DFT results

- RuPSe (P21/c, No. 14), point defect I_{Se}: r²SCAN with HSE06 band edges (+1/0) donor level above the valence band 0.60 eV, (+1/0) donor level below the conduction band 0.21 eV, (0/-1) acceptor level above the valence band 0.72 eV, (0/-1) acceptor level below the conduction band 0.09 eV
- TiSiO4 (F-43m, No. 216), point defect Al_{Ti}: HSE06 (remark: further charges may be stable) (0/-1) acceptor level above the valence band 1.06 eV, (0/-1) acceptor level below the conduction band 4.79 eV
- CaY2ZrO6 (R3, No. 146), point defect Vac_{Y}, site 3a: 0 0 0.72: r²SCAN with HSE06 band edges (+1/0) donor level above the valence band 1.10 eV, (+1/0) donor level below the conduction band 5.13 eV, (-2/-3) triple acceptor level above the valence band 1.92 eV, (-2/-3) triple acceptor level below the conduction band 4.31 eV
- stannite-type Cu2ZnSiS4, point defect Vac_{Si}: r²SCAN with HSE06 band edges (-1/-2) double acceptor level above the valence band 1.39 eV, (-1/-2) double acceptor level below the conduction band 1.16 eV, (-2/-3) triple acceptor level above the valence band 1.88 eV, (-2/-3) triple acceptor level below the conduction band 0.67 eV, (-3/-4) transition level above the valence band 2.46 eV, (-3/-4) transition level below the conduction band 0.08 eV
- BaCuSF (P4/nmm, No. 129), point defect Vac_{Cu}: HSE06 (0/-1) acceptor level above the valence band 0.12 eV, (0/-1) acceptor level below the conduction band 2.64 eV
- CuNbO3 (P21/c), Nb on Cu's site: HSE06 (+4/+2) transition level above the valence band 1.50 eV, (+4/+2) transition level below the conduction band 0.32 eV
- KBi4F13 (I-4), S on F's site, site 8g at 0.12 0.77 0.28: DD-RSH-CAM (remark: further charges may be stable) (+3/-1) transition level above the valence band 4.25 eV, (+3/-1) transition level below the conduction band 4.39 eV
- GaSb-I, point defect Vac_{Sb}: r2SCAN (remark: v_Sb(-1) can rearrange into a lower defect; v_Sb(-2) can rearrange into a lower defect; v_Sb can rearrange into a lower defect; at or just beyond a band edge in HSE06) (-1/-2) double acceptor level above the valence band 0.61 eV
- Ca2SiS4 (Pnma, No. 62), point defect Pm_{Ca}, Wyckoff 4c, x = 0.23, y = 0.25, z = 0.48: HSE06 (remark: further charges may be stable; 4f levels left out) (+1/0) donor level above the valence band 3.59 eV, (+1/0) donor level below the conduction band 0.66 eV
- monoclinic HfO2, Ca_{Hf}-W_{Hf} complex: r2SCAN (remark: the host may rearrange around Ca_Hf–W_Hf(+2)) (+2/0) transition level above the valence band -0.08 eV
- Ag2ZnIn2S5 (Cm, No. 8), point defect In_{Zn}: HSE06 (+1/0) donor level above the valence band 1.22 eV, (+1/0) donor level below the conduction band 0.02 eV
- Ba3Sb2O (Pbam, No. 55), point defect N_{O}: HSE06 (0/-1) acceptor level above the valence band 0.47 eV, (0/-1) acceptor level below the conduction band 0.48 eV
- CdSnF6 (R-3), Cd vacancy: HSE06 (0/-1) acceptor level above the valence band 1.68 eV, (0/-1) acceptor level below the conduction band 4.58 eV, (-1/-2) double acceptor level above the valence band 1.84 eV, (-1/-2) double acceptor level below the conduction band 4.41 eV
- Cu2MgO4 (I41/a, No. 88), point defect O_{i}: r²SCAN with HSE06 band edges (+2/+1) double donor level above the valence band 0.67 eV, (+2/+1) double donor level below the conduction band 1.45 eV, (+1/0) donor level above the valence band 0.96 eV, (+1/0) donor level below the conduction band 1.15 eV
- diamond cubic Si (Fd-3m), Au on Si's site next to interstitial C: HSE06 (remark: Au_Si–C_i(+1) can rearrange into a lower defect; Au_Si–C_i can rearrange into a lower defect) (+1/0) donor level above the valence band 0.19 eV, (+1/0) donor level below the conduction band 0.96 eV
- Rb2AgAs3Se6 (P21/c, No. 14), point defect Vac_{Ag}: r²SCAN+rVV10 with HSE06 band edges (remark: further charges may be stable) (0/-1) acceptor level above the valence band 0.58 eV, (0/-1) acceptor level below the conduction band 1.56 eV
- Cu2ZnSnS4 (I-4, No. 82), point defect H_{i}: r²SCAN with HSE06 band edges (remark: further charges may be stable) (+1/-1) transition level above the valence band 1.10 eV, (+1/-1) transition level below the conduction band 0.21 eV
- cubic diamond (C), B_{C}-Si_{C} complex: r2SCAN (+1/0) donor level above the valence band -0.07 eV, (0/-1) acceptor level above the valence band 1.10 eV
- SrCu2O2 (I41/amd, No. 141), point defect F_{O}: HSE06 (remark: further charges may be stable) (+1/-1) transition level above the valence band 2.13 eV, (+1/-1) transition level below the conduction band 1.06 eV
- Hg2CdZnS4 (I-42m, No. 121), point defect In_{Cd}: r²SCAN with HSE06 band edges (+1/0) donor level above the valence band 1.36 eV, (+1/0) donor level below the conduction band 0.01 eV
- Mg2HgSe3 (Cc, No. 9), point defect Al_{Mg}, site 4a: 0 0.08 0: HSE06 (+1/0) donor level above the valence band 2.17 eV, (+1/0) donor level below the conduction band 0.03 eV
- SrMgSi (Pnma), Al on Mg's site: r²SCAN with HSE06 band edges (+1/0) donor level above the valence band 0.35 eV, (+1/0) donor level below the conduction band 0.01 eV
- Zn3Se2S (Cc, No. 9), point defect H_{i}: r²SCAN with HSE06 band edges (+1/-1) transition level above the valence band 1.74 eV, (+1/-1) transition level below the conduction band 0.93 eV
- wurtzite AlN (P63mc), B on Al's site next to Hf on Al's site: HSE06 (+2/+1) double donor level above the valence band 0.18 eV, (+2/+1) double donor level below the conduction band 5.41 eV, (+1/0) donor level above the valence band 4.70 eV, (+1/0) donor level below the conduction band 0.90 eV, (0/-1) acceptor level above the valence band 5.06 eV, (0/-1) acceptor level below the conduction band 0.54 eV